{"compound": "NH2- and NH-covered beta-phase Si3N4(10-10) (4.5 and 4.5 per nm², respectively)", "system": "In atom (bonded to 3 C, and to N of the surface) of intact adsorbed InMe3, coverage 0.76 per nm²", "method": "r2SCAN on r2SCAN+rVV10 geometries", "ground-state Bader charge of In [e]": 1.26, "q_Bader(In) with the core hole (hole charge included) [e]": 1.61, "number of electrons gained by the adsorbate on core-hole formation from Bader analysis, which overestimates the charge transfer": 0.15}
{"compound": "clean (110)-oriented InAs surface", "system": "surface In atom (bonded to 3 As, and to N of the adsorbate; 0.3 Å below the adsorbate-free surface's top heavy atom; one of 2 alike) beside the adsorbed product of the step N2H4 → NHNH2* + H* (N2H4 dissociates at a bond to H), coverage 0.64 per nm²", "method": "r2SCAN on r2SCAN+rVV10 geometries", "remark": "the product may have lower forms", "ground-state Bader charge of In [e]": 1.00, "q_Bader(In) with the core hole (hole charge included) [e]": 1.13, "range of initial-state In 3d5/2 core-level shifts among like atoms (max − min) [eV]": 0.15}